Crystal & System & Functional & Remark & Segregation energy from a substitutional site in bulk RuAl (negative if bound) [eV] \\
\hline
Σ5 (310)[001] symmetric tilt coincidence-site-lattice boundary in CsCl-type RuAl with Mg occupying the Al site & replacing aluminum 2.6 Å from the grain-boundary plane, one solute atom for every 0.84 nm² & DFT-r2SCAN & not checked against measurements & -0.26 \\